Simulation summary

LDA on r2SCAN+rVV10 geometries predicts that a polar o-phase (Pca21) HfO₂ (111) film with 6 layers of metal ions and vacuum on both sides (P ∥ c, 1×2 supercell of area 90 Å², 2 OH⁻/H⁺ adsorbate pairs on the +/− polar faces, 2 Y on Hf sites plus 1 V_O, dopants in the first cation layer at the + face) (remark: not checked against measurements; sensitive to the arrangement of H) has a doping-induced change in the vacuum level difference (positive polar surface minus negative polar surface) of -0.02 eV.
RPBE//r2SCAN+rVV10 gives the removal of one surface atom as SiF4(g) on α-quartz SiO2(0001) with 9.7 F per nm², after replacing 1.4 O per nm² by 2 F each (1.44 nm² cell) (remark: not checked against measurements; an upper bound) an energy of removal at the most favourable site found, using surface ligands where any are needed of 0.87 eV.
r2SCAN-D4/SMD//B3LYP-D4 gives the aqueous cleavage of the Si-O bond of Si(OH)3-OB(OH)3⁻ (a cluster model of borosilicate glass) by HF2⁻ with NH4⁺ (with 3 extra water molecules treated explicitly, 1 mol L⁻¹ preassembled etchant, via an associative pathway) (remark: this method missed its lab check) a Gibbs energy of activation at 25 °C taken as the largest increase from the reactants or any preceding minimum of 47.0 kJ mol⁻¹ and a base-10 logarithm of the per-bond Eyring rate in s⁻¹ at 25 °C and a pre-associated etchant concentration of 1 mol L⁻¹ of 4.6.
DD-RSH-CAM gives Ce_Al in rhombohedral LaAlO₃ in R3̄c, #167 (remark: less sure for a partly filled d or f shell; r2SCAN misplaces the host's 4f levels; the host's gap may be too wide; not checked against measurements) a (1+/0) charge transition level above the VBM of 5.05 eV and a donor ionization energy (1+/0) of 1.37 eV.
optB88-vdW//rev-vdW-DF2 gives I(ads) on Rh(111) precovered with acac (C5H7O2) at 1.9 ligands/nm² (1.57 nm² cell, acac: acetylacetonate) (remark: the same calculation in rev-vdW-DF2 missed its lab check on clean surfaces) a binding energy to the surface (negative if bound) of -3.33 eV.
HSE gives interstitial hydrogen near the interface between HfO₂ and Ge(001) (0.2 Å into the amorphous HfO2 from interface 1, the upper (001) face of Ge against HfO2, bonded to 1 O at charge +1, bonded to 1 O at charge -1) (remark: one site in one model; one charge is only metastable; includes a wider rearrangement of the stack; the H stays a proton, with its electrons on the stack's own atoms; not converged with the cell's size; this method missed its lab check; includes rebonding) a total mass-weighted displacement, +1/-1 of 36.9 amu^½ Å.
HSE predicts that V_P–S_P in zincblende InP in F4̄3m, #216 (charge +1, spin 1/2, about C1 symmetry, nucleus: P with 4 In at 2.55 to 2.57 Å, 2.57 Å from the atom with the most spin) (remark: this charge is never the stable one) has a ∫(ρ↑ − ρ↓) dV over the atom's Voronoi cell of 0.059 electrons, a local s-channel spin population (PAW-sphere projection) of 0.006 electrons, a p-projected spin magnetization within the atom's PAW sphere of 0.027 electrons and a d-orbital spin population in the atom's PAW sphere of 0.001 electrons.
DD-RSH-CAM gives Cu_In in cubic ordered In₀.₂₅Al₀.₇₅As in P4̄3m, #215 (alloy with an ordered atomic arrangement) (remark: may be too deep; this method missed its lab check on levels) a zero-phonon energy for electron capture at a centre of charge -1 of 0.79 eV, a lattice relaxation energy for electron capture by the -1 charge state of 0.17 eV, a mean phonon energy of the q → q − 1 electron-capture transition with q = -1 of 31 meV, a Huang–Rhys factor (lower bound) for electron capture in the -1 charge state of 5.6, a classical electron capture barrier for charge state -1 of 0.56 eV and a luminescence band maximum for radiative capture of an electron by the defect with charge -1 of 0.62 eV.
HSE06-D3(BJ)//r2SCAN+rVV10 gives the reaction SiH3(NiPr2) → SiH3* + NiPr2* (dissociative adsorption) on bare wz-ZnO(101̄0) surface (in-plane supercell area 1.34 nm²) (remark: r2SCAN+rVV10 missed its lab check on barriers; a barrierless path may exist; a lower path may exist; other bonds change too; the path was followed in a higher electronic state) an E_a from an intermediate of 0.74 eV, a transition-state energy relative to the separated reactants of -0.77 eV, a reverse barrier relative to an intermediate state of 0.60 eV and a max(E_j − E_i) over all states i and later states j of the reaction path of 0.74 eV.
r²SCAN predicts that interstitial I in W in Pm-3n (under 1 bar of I2, if no compound forms) (remark: not checked against measurements; the small cell strains the interstitial, raising its energy) has a log₁₀ c_eq (dissolved I atoms per host atom, T = 100 °C) of -168.7, a log₁₀ c_eq (dissolved I atoms per host atom, T = 400 °C) of -95.7 and a log₁₀ c_eq (dissolved I atoms per host atom, T = 800 °C) of -61.8.
r²SCAN predicts that an ordered substitutional alloy with Ge occupying 1/8 of the Ga sites in GaAs in F4̄3m, #216 (Ga₇GeAs₈ (F4̄3m), uncharged cell, pure shear stress on (111) along [112̄], other stresses zero) has a strain perpendicular to the slip plane at a shear strain of 1.4% of 0.0 %, a strain perpendicular to the slip plane at a shear strain of 3.5% of 0.1 %, a strain perpendicular to the slip plane at a shear strain of 7% of 0.5 %, a strain perpendicular to the slip plane at a shear strain of 10.5% of 0.7 %, a strain perpendicular to the slip plane at a shear strain of 14% of 0.8 % and a strain perpendicular to the slip plane at a shear strain of 17.5% of 0.7 %.
optB88-vdW//rev-vdW-DF2 gives atomic Br adsorbed on Al-terminated D023-ZrAl3(110) (remark: the same calculation in rev-vdW-DF2 missed its lab check) a binding energy to the surface (negative if bound) of -3.62 eV and a ΔE_f [HBr(g)/H₂(g) reference] of -1.99 eV.
dielectric-dependent range-separated hybrid r2SCAN predicts that Bi on Mo's site in free-standing monolayer 2H-MoSe2 (remark: a charge is only barely stable) has an upper end of the range of stable charges of 1 e and a lowest thermodynamically stable charge state of -2 e.
r²SCAN predicts that an O atom (bonded to 3 In; 2.90 Å from the defect) at an O vacancy with one H 2.7 Å away (charge -1; as H on metal; the missing O was bonded to 3 In; the metals nearest to the vacant site are Ga at 1.6 Å, In at 2.1 Å, In at 2.1 Å, In at 2.2 Å and In at 3.9 Å) in a-In–Ga–Zn–O with cation ratio In:Ga:Zn = 10:1:1 (remark: such values missed their lab check; a learned potential made the glass; it may ionize in a larger cell; metals trap two of the electrons, and in HSE06 such forms are almost never as stable as charge +1) has an oxygen-17 quadrupolar coupling C_Q of 4.34 MHz and an asymmetry η_Q of the quadrupole coupling tensor of 0.45.
r2SCAN+rVV10 gives the band of the bend of CH bonded to two C and Ru (the 4th highest in wavenumber of 4 such; 6 modes per cell) at the reacting site after the step O-H* + Ru(EtCp)(dmpd) → O-Ru(EtCp)* + Hdmpd (dmpd = 2,4-dimethylpentadienyl) on hydroxylated m-HfO₂(1̄11) with 2.3 terminal and 2.3 bridging OH groups per nm² (1.3 nm² per periodic cell) (remark: such values missed their lab check in r2SCAN+rVV10; the product may have lower forms) a harmonic freq. (intensity-weighted avg.) of 871 cm⁻¹ and a harmonic wavenumber after deuteration (H → D) of 719 cm⁻¹.
one-shot HSE06 on r2SCAN+rVV10 orbitals and geometries predicts that a polar o-phase (Pca21) ZrO₂ (001) film with 6 layers of metal ions and vacuum on both sides (NH-for-O substitution on both sides, 1 per side per 27 Å² cell, polar c-axis, sides named by the as-cut polarization direction) (remark: not checked against measurements; the film left that phase as it relaxed, and what it became depends on the search; rough, as the bare film leaves this phase) has a ΔE_rxn of the bare slab with NH₃, evolving H₂O, per O exchanged for NH (negative if exothermic) of 1.104 eV.